1. BaCaSb4 in Pm, (010) surface: r²SCAN+rVV10 E$_{surf}$ 0.65 J/m²
2. Sr$_{3}$In$_{2}$P$_{4}$ in Pnnm, (110)-oriented surface: DFT-r2SCAN E$_{surf}$ 0.72 J/m²
3. AuIn$_{3}$O$_{6}$ in C2/m, (001)-oriented surface: DFT-r2SCAN E$_{surf}$ 0.38 J/m²
4. Fe$_{7}$Si$_{4}$O$_{16}$ in P2$_{1}$/c, (10$\bar{1}$)-oriented surface: DFT-r2SCAN E$_{surf}$ 0.77 J/m²
5. Mg$_{4}$SiS$_{6}$ in Cc, (201)-oriented surface: DFT-r2SCAN E$_{surf}$ 0.54 J/m²
6. Ti$_{4}$TaIr in P4/mmm, (100)-oriented surface: DFT-r2SCAN E$_{surf}$ 2.30 J/m²
7. YGa7Se20 in Cm, (010) surface: r²SCAN+rVV10 (remark: perhaps lowered by a distortion) E$_{surf}$ 0.60 J/m²
8. ThWSi2 in Pnma, (101) surface: r²SCAN+rVV10 E$_{surf}$ 1.96 J/m²
9. FeCo$_{3}$Ni$_{3}$ in R3, (10$\bar{1}$1)-oriented surface: DFT-r2SCAN E$_{surf}$ 2.67 J/m²
10. BiPdS in P213, (201) surface: RPBE E$_{surf}$ 0.43 J/m²
11. La2OS2 in P21/c, (011) surface: DFT-r2SCAN E$_{surf}$ 0.71 J/m²
12. TcCd$_{11}$As$_{24}$ in C222, (110)-oriented surface: DFT-r2SCAN E$_{surf}$ 0.43 J/m²
13. TaW$_{15}$B$_{16}$ in C2, (331)-oriented surface: DFT-r2SCAN E$_{surf}$ 2.63 J/m²
14. Mg3In2Ge3 in Pnma, (201) surface: DFT-r2SCAN E$_{surf}$ 0.65 J/m²
15. Cd$_{2}$Sn$_{2}$As$_{3}$P in C2, (40$\bar{1}$)-oriented surface: DFT-r2SCAN E$_{surf}$ 0.67 J/m²
16. La$_{17}$BiSc$_{6}$O$_{36}$ in P1, ($\bar{1}$11)-oriented surface: DFT-r2SCAN E$_{surf}$ 1.07 J/m²
17. Zr$_{5}$Pb$_{2}$C$_{3}$ in R$\bar{3}$m, (01$\bar{1}$2)-oriented surface: DFT-r2SCAN E$_{surf}$ 1.60 J/m²
18. LaMo$_{6}$Se$_{8}$ in R$\bar{3}$, (21$\bar{3}$1)-oriented surface: DFT-r2SCAN E$_{surf}$ 0.59 J/m²
19. La$_{3}$RhIr in C2/m, (001)-oriented surface: DFT-r2SCAN E$_{surf}$ 0.64 J/m²
20. ScPd in Pm$\bar{3}$m, (110)-oriented surface: DFT-PBEsol E$_{surf}$ 1.33 J/m²
21. TlGa$_{31}$O$_{48}$ in P1, (111)-oriented surface: DFT-r2SCAN E$_{surf}$ 1.36 J/m²
22. La$_{6}$IrO$_{12}$ in R$\bar{3}$, (0001)-oriented surface: DFT-r2SCAN E$_{surf}$ 0.72 J/m²
23. Ga3AlP4 in P-43m, (331) surface: DFT-r2SCAN (remark: may be polar) E$_{surf}$ 1.20 J/m²
24. columbium, (310)-oriented surface: r²SCAN+rVV10 E$_{surf}$ 2.71 J/m²; vs measured: Nb (Im-3m): mean surface energy 2.1 J/m² (high temperature, near melting point)